compound	system	functional	remark	d(C–H) at the transition state for the bond being cleaved [angstrom]	absolute value of the transition-state imaginary frequency, frozen slab [1/cm]	net Bader charge of the adsorbate at the transition state [e]	ZPE correction to the forward barrier [eV]
surface step Rh(hfac)* → Rh(CF$_{3}$C(O)CC(CF$_{3}$)O)* + H* on Rh(100)	hfac: hexafluoroacetylacetonate	rev-vdW-DF2	the barrier may be far too high, as the path may not begin at the reactant's lowest pose	1.44	746	-0.83	-0.17
the reaction Ni(iPr-amd)2* → Ni(CH3CH(CH3)NC(CH2)NCH(CH3)CH3)(iPr-amd)* + H* on Ni/Si-terminated NiSi(111) precovered with 3.9 I per nm²	1.54 nm² cell, iPr-amd: N,N'-diisopropylacetamidinate	rev-vdW-DF2	the barrier may be too high, as the path starts above the reactants' lowest state	1.88	430	-0.31	-0.21